Crystal  Symmetry  System  Theory  Remark  Result
ZrPd2In  -  (110) thin film, ≈9 Å thick, In → Sn substitution at the outermost In sites  PBEsol  -  mean distance to the nearest neighbour 2.755 Å; height between the outermost atoms 7.095 Å; distance from a replaced site to the nearest atom of the rest of the film 2.852 Å
Fe3Pt  R-3m  (0001) surface, 4.3 Å film  PBEsol  -  mean distance to the nearest neighbour 2.354 Å; distance between the film's outermost nuclei 3.444 Å; shortest distance between two atoms 2.264 Å
Sc2CoSiGe  C2/m  (010) surface, 7.9 Å film  r²SCAN  -  mean distance to the nearest neighbour 2.436 Å; distance between the film's outermost nuclei 6.405 Å; shortest distance between two atoms 2.145 Å
Co8Cu(001) surface  I4/mmm, no. 139  3.5 Å thin film  r²SCAN  -  mean distance to the nearest neighbour 2.404 Å; distance between the film's outermost nuclei 1.969 Å; shortest distance between two atoms 2.381 Å
Rb2ZnGe(010) surface  Cmcm, no. 63  7.8 Å thin film  r²SCAN  -  mean distance to the nearest neighbour 2.893 Å; distance between the film's outermost nuclei 7.622 Å; shortest distance between two atoms 2.371 Å
TiCu3Al2(10-10) surface  P63/mmc, no. 194  7.1 Å thin film  r²SCAN  -  mean distance to the nearest neighbour 2.465 Å; distance between the film's outermost nuclei 5.887 Å; shortest distance between two atoms 2.400 Å
NbPtSi(001) surface  Pnma, no. 62  11.0 Å thin film  r²SCAN  -  mean distance to the nearest neighbour 2.494 Å; distance between the film's outermost nuclei 9.608 Å; shortest distance between two atoms 2.379 Å
MgScAu2Si2  P-6m2  (11-20) surface, 8.4 Å film  r²SCAN  -  mean distance to the nearest neighbour 2.568 Å; distance between the film's outermost nuclei 6.496 Å; shortest distance between two atoms 2.473 Å
SrCrMn2F8(100) surface  Cmmm, no. 65  10.5 Å thin film  HSE06  not the ground state  mean distance to the nearest neighbour 2.084 Å; distance between the film's outermost nuclei 9.690 Å; shortest distance between two atoms 1.937 Å
Ti4Ir3  -  (10-10) film, about 13 Å thick, with Hf for the outermost Ti  PBEsol  -  mean distance to the nearest neighbour 2.536 Å; height between the outermost atoms 12.69 Å; distance from a replaced site to the nearest atom of the rest of the film 2.604 Å
Hf3C2(11-20) surface  R-3m, no. 166  8.2 Å thin film  r²SCAN  -  mean distance to the nearest neighbour 2.177 Å; distance between the film's outermost nuclei 6.372 Å; shortest distance between two atoms 2.099 Å
MnFe2PdNi2  -  (110) thin film, ~7 Å thick, indexed on the ordered crystal's axes, outermost Mn replaced by Pt  PBEsol  -  mean distance to the nearest neighbour 2.430 Å; height between the outermost atoms 5.795 Å; distance from a replaced site to the nearest atom of the rest of the film 2.564 Å
Hf2Sn(100) surface  I4/mcm, no. 140  13.6 Å thin film  r²SCAN  -  mean distance to the nearest neighbour 2.827 Å; distance between the film's outermost nuclei 11.61 Å; shortest distance between two atoms 2.766 Å
Hf3NbCN2(010) surface  Imm2, no. 44  11.3 Å thin film  r²SCAN  -  mean distance to the nearest neighbour 2.192 Å; distance between the film's outermost nuclei 9.382 Å; shortest distance between two atoms 2.131 Å
PtTe5(100) surface  P2/m, no. 10  15.3 Å thin film  r²SCAN  -  mean distance to the nearest neighbour 2.754 Å; distance between the film's outermost nuclei 13.63 Å; shortest distance between two atoms 2.687 Å
Ca4ZnAl(110) surface  P4/mmm, no. 123  5.2 Å thin film  r²SCAN  -  mean distance to the nearest neighbour 3.041 Å; distance between the film's outermost nuclei 2.789 Å; shortest distance between two atoms 3.001 Å
Mg4IrCu2  -  (0001) thin film, ~14 Å thick, indexed on the ordered crystal's axes, outermost Mg replaced by Cd  PBEsol  -  mean distance to the nearest neighbour 2.623 Å; height between the outermost atoms 12.42 Å; distance from a replaced site to the nearest atom of the rest of the film 2.730 Å
Na3LiCa4Tl4Sn4  P-43m, no. 215  -  r²SCAN  doubtful: the k-mesh, or the interpolation on it, may be too coarse  mean distance to the nearest neighbour 3.179 Å; mean distance from Na to its 8 nearest neighbours 3.352 Å; mean distance from Li to its 8 nearest neighbours 3.089 Å
YAlO3(001) surface  Pnma, no. 62  7.7 Å thin film  HSE06  -  mean distance to the nearest neighbour 1.939 Å; distance between the film's outermost nuclei 7.035 Å; shortest distance between two atoms 1.812 Å
AlNbO4(010) surface  P21212, no. 18  9.9 Å thin film  HSE06  -  mean distance to the nearest neighbour 1.851 Å; distance between the film's outermost nuclei 9.053 Å; shortest distance between two atoms 1.810 Å
InSn3(0001) surface  P63/mmc, no. 194  10.9 Å thin film  PBEsol  -  mean distance to the nearest neighbour 3.263 Å; distance between the film's outermost nuclei 8.415 Å; shortest distance between two atoms 3.240 Å
Cs2MgCl4(001) surface  I4/mmm, no. 139  8.4 Å thin film  HSE06  -  mean distance to the nearest neighbour 2.803 Å; distance between the film's outermost nuclei 4.959 Å; shortest distance between two atoms 2.480 Å
PtSSe  C2/m, no. 12  ultrathin sheet, 3 layers thick  HSE06+D3  -  mean distance to the nearest neighbour 2.408 Å; height between the outermost atoms 13.47 Å; mean spacing of the layers 5.361 Å
Cd2SPo(110) surface  I-42d, no. 122  6.7 Å thin film  HSE06  -  mean distance to the nearest neighbour 2.590 Å; distance between the film's outermost nuclei 5.305 Å; shortest distance between two atoms 2.479 Å
ScPt2Si(010) surface  Cmcm, no. 63  9.8 Å thin film  r²SCAN  -  mean distance to the nearest neighbour 2.503 Å; distance between the film's outermost nuclei 8.380 Å; shortest distance between two atoms 2.383 Å
SrCa2O3(10-10) surface  P-3m1, no. 164  12.0 Å thin film  HSE06  -  mean distance to the nearest neighbour 2.281 Å; distance between the film's outermost nuclei 10.52 Å; shortest distance between two atoms 2.132 Å
CoNbGe2(100) surface  P4/nmm, no. 129  12.9 Å thin film  r²SCAN  -  mean distance to the nearest neighbour 2.472 Å; distance between the film's outermost nuclei 11.34 Å; shortest distance between two atoms 2.286 Å
Ta6Nb(100) surface  C2/m, no. 12  5.1 Å thin film  r²SCAN  -  mean distance to the nearest neighbour 2.715 Å; distance between the film's outermost nuclei 3.904 Å; shortest distance between two atoms 2.687 Å
L21 VRu2Ga(110) surface  -  4.2 Å thin film  r²SCAN  -  mean distance to the nearest neighbour 2.390 Å; distance between the film's outermost nuclei 2.632 Å; shortest distance between two atoms 2.315 Å
AlB2-type MgB2  P6/mmm  (10-11) surface, 8.5 Å film  r²SCAN  -  mean distance to the nearest neighbour 1.927 Å; distance between the film's outermost nuclei 6.744 Å; shortest distance between two atoms 1.630 Å
ZrAu2Ga(110) surface  Fm-3m, no. 225  9.3 Å thin film  r²SCAN  -  mean distance to the nearest neighbour 2.799 Å; distance between the film's outermost nuclei 7.598 Å; shortest distance between two atoms 2.724 Å
BAs  -  (110) film, about 12 Å thick, with Sb for the outermost As  PBEsol  -  mean distance to the nearest neighbour 2.057 Å; height between the outermost atoms 11.03 Å; distance from a replaced site to the nearest atom of the rest of the film 2.183 Å